DFT results

[rev-vdW-DF2//r²SCAN+rVV10] SiO2(0001) (α-quartz, 9.7 geminal SiOH/nm²), etch step (*O)2SiF(OH) + HF(g) + NH3(g) → (*O)2SiF2 + H2O(g) + NH3(g) (HF replacing OH, with NH3 as the proton's relay), periodic slab with a lateral area of 1.44 nm² (remark: r2SCAN+rVV10 missed its lab check on barriers; a higher saddle may lie on the way; the saddle covers only a later part of the step; the saddle covers only part of the step; the saddle may be that of another motion): reverse barrier from an intermediate = 0.33 eV
[r²SCAN+rVV10] otherwise H-covered Si(110), reaction GeH3* + H* → GeH2* + H2(g) (elimination from an adsorbed fragment; the group's H leaves with the other site's H) at two bonded surface atoms (Si-GeH3 and Si-H), 1.25 nm² cell (remark: not checked against measurements; may be too high, as the path was followed without spin; the path's product lies well above the lowest): activation energy of the reverse reaction starting from the adsorbed products = 0.11 eV
[RPBE] Si dangling bond back-bonded to two Si and one O near the SiO2/Si(001) interface, 1.2 Å into the Si from interface 1, total charge 0, reaction: Si• + H2S → Si-SH + H (remark: one path at one site in one model; the bonds that change differ from those named; the released atom ends up bonded, not free; not checked against measurements): reverse barrier = 0.69 eV